Simulation summary

clean W(110), reaction [C5H14NSi]* + Ta(NMe2)5 → NMe2* + [C5H14NSi]Ta(NMe2)4* (Ta(NMe2)5 = pentakis(dimethylamido)tantalum) at a full inhibitor layer of (dimethylamino)trimethylsilane (bound by SiMe3(NMe2) → SiC5H14N* + ½ H2; 2.0 per nm²), 1.48 nm² slab cell, gas phase at 10 Pa by transition-state theory on r2SCAN+rVV10 (remark: not checked against measurements; from a constrained structure, not a true saddle; the final products' energy is unknown; with estimated vibrations) => log10 of the net rate per site in s⁻¹, ignoring competing reactions (150 °C) -52.5, log10 of the net rate per site in s⁻¹, ignoring competing reactions (250 °C) -43.7, log10 of the net rate per site in s⁻¹, ignoring competing reactions (350 °C) -37.7